DFT results

monoclinic SiCl4 [C2/c] by r²SCAN+D3(BJ) (remark: doubtful) => harmonic mean of the directional hole effective masses 3.733 m0
Mg4Sn3S7 [Imm2] by r²SCAN => calculated band gap Eg 0.40 eV
trigonal Mo3S4Te2 [P3m1] by vdW-DF3-opt2 => mean atomic volume 20.7 Å³/atom
rhombohedral Li3SbS3 [R-3], +1% (0001) biaxial strain by HSE => calculated band gap Eg 2.78 eV
orthorhombic In7AlSb8 [Amm2], -3% [010] uniaxial strain by r²SCAN0 => calculated band gap Eg 1.42 eV
Cu2ZnZrSe4 [I-42m] by SevenNet-0 (machine-learned potential) => single-crystal elastic constant C44 18.20 GPa, νH 0.435
CuInSn2O6 [R3] by MACE-MPA-0 (machine-learned potential) => minimum optical phonon frequency ω_min at the Γ point (imaginary modes negative) 78.98 cm-1
tetragonal SrPbSn2O6 [I-42m], +1.5% (100) biaxial strain by WC => electron effective mass m* 0.42 m0